O vacancy in amorphous In–Ga–O with a cation ratio In:Ga of 3:1 (180-atom supercell, sample 5) was studied in r2SCAN + transition-state theory (remark: a learned potential made the glass; not checked against measurements; corrected for the glass's own relaxation), where its log10 of the defect's diffusivity in cm²/s (charge +2, at 100 °C) equals -19.8, its log10 of the defect's diffusivity in cm²/s (charge +2, at 200 °C) equals -15.9, its log10 of the defect's diffusivity in cm²/s (charge +2, at 300 °C) equals -13.4 and its log10 of the defect's diffusivity in cm²/s (charge +2, at 400 °C) equals -11.7. interstitial hydrogen in amorphous indium gallium zinc oxide (In:Ga:Zn = 1:4:1) (174-atom supercell, sample 8) was studied in HSE06 (relaxed in HSE06) + transition-state theory with r2SCAN prefactors (remark: a learned potential made the glass; the activation energy is too high, to judge by measurements), where its log10 of the defect's diffusivity in cm²/s (charge +1, at 100 °C) equals -20.0, its log10 of the defect's diffusivity in cm²/s (charge +1, at 200 °C) equals -15.8, its log10 of the defect's diffusivity in cm²/s (charge +1, at 300 °C) equals -13.1 and its log10 of the defect's diffusivity in cm²/s (charge +1, at 400 °C) equals -11.2. an O vacancy in amorphous InGaZnO4 (cooled at 3 K/ps) (168-atom sample no. 8) was studied in DD-PBE0 + transition-state theory with r2SCAN prefactors (remark: a learned potential made the glass; not checked against measurements; corrected for the glass's own relaxation), where its log10 of the defect's diffusivity in cm²/s (at 100 °C, Fermi level at the conduction band minimum, with trapping at charge 0) equals -27.2, its log10 of the defect's diffusivity in cm²/s (at 200 °C, Fermi level at the conduction band minimum, with trapping at charge 0) equals -21.1, its log10 of the defect's diffusivity in cm²/s (at 300 °C, Fermi level at the conduction band minimum, with trapping at charge 0) equals -17.2 and its log10 of the defect's diffusivity in cm²/s (at 400 °C, Fermi level at the conduction band minimum, with trapping at charge 0) equals -14.5. hydrogen interstitial defect in a-In-Zn-O, In/Zn = 2/1 (168-atom supercell, sample 8) was studied in HSE06 (relaxed in HSE06) + transition-state theory with r2SCAN prefactors (remark: a learned potential made the glass; the activation energy is too high, to judge by measurements; corrected for the glass's own relaxation), where its log10 of the defect's diffusivity in cm²/s (charge +1, at 100 °C) equals -18.0, its log10 of the defect's diffusivity in cm²/s (charge +1, at 200 °C) equals -14.3, its log10 of the defect's diffusivity in cm²/s (charge +1, at 300 °C) equals -12.0 and its log10 of the defect's diffusivity in cm²/s (charge +1, at 400 °C) equals -10.3. Within r2SCAN + transition-state theory, O vacancy in amorphous In–Zn–O with a cation ratio In:Zn of 1:1 (162-atom supercell, sample 1) (remark: a learned potential made the glass; not checked against measurements; corrected for the glass's own relaxation) is found to have a log10 of the defect's diffusivity in cm²/s (at 100 °C, Fermi level at the conduction band minimum, with trapping at charge 0) of -15.4, a log10 of the defect's diffusivity in cm²/s (at 200 °C, Fermi level at the conduction band minimum, with trapping at charge 0) of -12.6, a log10 of the defect's diffusivity in cm²/s (at 300 °C, Fermi level at the conduction band minimum, with trapping at charge 0) of -10.8 and a log10 of the defect's diffusivity in cm²/s (at 400 °C, Fermi level at the conduction band minimum, with trapping at charge 0) of -9.5. Within HSE06 (relaxed in HSE06) + transition-state theory with r2SCAN prefactors, hydrogen interstitial defect in a-In-Ga-O, In/Ga = 1/5 (mean of the samples) (remark: a learned potential made the glass; the activation energy is too high, to judge by measurements) is found to have a log10 of the defect's diffusivity in cm²/s (at 100 °C, Fermi level at the conduction band minimum, with trapping at charge -1) of -19.7, a log10 of the defect's diffusivity in cm²/s (at 200 °C, Fermi level at the conduction band minimum, with trapping at charge -1) of -15.8, a log10 of the defect's diffusivity in cm²/s (at 300 °C, Fermi level at the conduction band minimum, with trapping at charge -1) of -13.2 and a log10 of the defect's diffusivity in cm²/s (at 400 °C, Fermi level at the conduction band minimum, with trapping at charge -1) of -11.5. Within HSE06 + transition-state theory with r2SCAN prefactors, interstitial H in amorphous Ga2O3 (180-atom sample no. 1) (remark: a learned potential made the glass; the activation energy is too high, to judge by measurements) is found to have a log10 of the defect's diffusivity in cm²/s (at 100 °C, Fermi level at the conduction band minimum, with trapping at charge -1) of -19.9, a log10 of the defect's diffusivity in cm²/s (at 200 °C, Fermi level at the conduction band minimum, with trapping at charge -1) of -15.7, a log10 of the defect's diffusivity in cm²/s (at 300 °C, Fermi level at the conduction band minimum, with trapping at charge -1) of -13.0 and a log10 of the defect's diffusivity in cm²/s (at 400 °C, Fermi level at the conduction band minimum, with trapping at charge -1) of -11.1. an O vacancy in amorphous In-Ga-Zn oxide (In:Ga:Zn = 1:3:2) (168-atom sample no. 3) was studied in HSE06 + transition-state theory with r2SCAN prefactors (remark: a learned potential made the glass; not checked against measurements), where its log10 of the defect's diffusivity in cm²/s (charge +2, at 100 °C) equals -18.7, its log10 of the defect's diffusivity in cm²/s (charge +2, at 200 °C) equals -15.1, its log10 of the defect's diffusivity in cm²/s (charge +2, at 300 °C) equals -12.8 and its log10 of the defect's diffusivity in cm²/s (charge +2, at 400 °C) equals -11.2. Within r2SCAN + transition-state theory, O vacancy in amorphous Ga–Zn–O with a cation ratio Ga:Zn of 5:1 (mean of the samples) (remark: a learned potential made the glass; not checked against measurements) is found to have a log10 of the defect's diffusivity in cm²/s (at 100 °C, Fermi level at the conduction band minimum, with trapping at charge 0) of -25.7, a log10 of the defect's diffusivity in cm²/s (at 200 °C, Fermi level at the conduction band minimum, with trapping at charge 0) of -20.4, a log10 of the defect's diffusivity in cm²/s (at 300 °C, Fermi level at the conduction band minimum, with trapping at charge 0) of -17.0 and a log10 of the defect's diffusivity in cm²/s (at 400 °C, Fermi level at the conduction band minimum, with trapping at charge 0) of -14.6. hydrogen interstitial defect in a-Ga-Zn-O, Ga/Zn = 1/1 (mean of the samples) was studied in HSE06 (relaxed in HSE06) + transition-state theory with r2SCAN prefactors (remark: a learned potential made the glass; the activation energy is too high, to judge by measurements), where its log10 of the defect's diffusivity in cm²/s (charge +1, at 100 °C) equals -17.3, its log10 of the defect's diffusivity in cm²/s (charge +1, at 200 °C) equals -14.0, its log10 of the defect's diffusivity in cm²/s (charge +1, at 300 °C) equals -11.7 and its log10 of the defect's diffusivity in cm²/s (charge +1, at 400 °C) equals -10.2. Within HSE06 + transition-state theory with r2SCAN prefactors, interstitial H in amorphous In-Ga-Zn oxide (In:Ga:Zn = 3:2:1) (174-atom sample no. 7) (remark: a learned potential made the glass; the activation energy is too high, to judge by measurements) is found to have a log10 of the defect's diffusivity in cm²/s (charge +1, at 100 °C) of -19.2, a log10 of the defect's diffusivity in cm²/s (charge +1, at 200 °C) of -15.3, a log10 of the defect's diffusivity in cm²/s (charge +1, at 300 °C) of -12.8 and a log10 of the defect's diffusivity in cm²/s (charge +1, at 400 °C) of -11.0. Within HSE06 + transition-state theory with r2SCAN prefactors, oxygen vacancy in amorphous indium–gallium–zinc oxide (In:Ga:Zn atomic ratio 10:1:1) (177-atom supercell, sample 1) (remark: a learned potential made the glass; not checked against measurements) is found to have a log10 of the defect's diffusivity in cm²/s (charge +2, at 100 °C) of -18.9, a log10 of the defect's diffusivity in cm²/s (charge +2, at 200 °C) of -15.1, a log10 of the defect's diffusivity in cm²/s (charge +2, at 300 °C) of -12.6 and a log10 of the defect's diffusivity in cm²/s (charge +2, at 400 °C) of -10.9.